## LiFe4B4 [P42/n]
r2SCAN meta-GGA results
magnetic moment: 0.00 μB/atom

## B<sub>2</sub>MgNi<sub>3</sub> [P6<sub>2</sub>22]
r2SCAN meta-GGA results
shear modulus: 97 GPa
modulus of elasticity in tension: 252 GPa